* a regular Si-Si bond with added OH near the interface of nitrided SiO2 on Si(001), 1.2 Å into the Si from interface 1: DFT (r2SCAN) (remark: one site in one model; a lower structure may be missing; not checked against measurements) E_b (positive = bound) vs. free OH radical, E_F = E_VBM of Si 3.78 eV, binding energy (positive if bound) relative to a free OH radical, Fermi level at mid-gap of Si 3.40 eV, OH binding energy vs. the free radical, positive when bound, E_F at the Si CBM 3.02 eV
* As dangling bond (backed by three Ga) with added OH near the interface of HfO2 on GaAs(110), depth 1.1 Å in GaAs, interface 2 = lower (110) GaAs face meeting HfO2: HISS (remark: one site in one model; the site was built around H, so may be tight; a lower structure may be missing; the passivant also bonds to other atoms; its depth differs with its charge; not checked against measurements) dissociation energy into the defect plus a free OH radical (positive if bound), charge 0 conserved 3.05 eV
* In dangling bond (backed by two As and one O) with added OH near the interface of Al2O3 on In-terminated InAs(001), 0.5 Å from interface 2 on the InAs side, bottom cation-terminated InAs(001) surface in contact with Al2O3: DFT (r2SCAN) (remark: one site in one model; a nearby site is lower; a lower state of another sort isn't counted; the site was built around H, so may be tight; a lower structure may be missing; the passivant also bonds to other atoms; not checked against measurements) binding energy (bound if positive) w.r.t. the free OH radical, p-type limit with E_F at the VBM of InAs 3.25 eV, E_b (>0 bound, free OH radical reference) at midgap E_F of InAs 3.25 eV, E_b(OH) relative to the isolated OH radical, E_b > 0 if bound, E_F = E_C of InAs 3.25 eV
* Ge dangling bond with three Ge back-bonds in the presence of added OH, near the Al2O3/Ge(001) interface, 0.3 Å inside the Ge from interface 1, where its top (001) surface meets Al2O3: HISS (remark: one site in one model; includes a wider rearrangement of the stack; the site was built around H, so may be tight; a lower structure may be missing; the passivant also bonds to other atoms; not checked against measurements) E_b (positive = bound) vs. free OH radical, E_F = E_VBM of Ge 2.07 eV, binding energy (positive if bound) relative to a free OH radical, Fermi level at mid-gap of Ge 2.53 eV, OH binding energy vs. the free radical, positive when bound, E_F at the Ge CBM 3.00 eV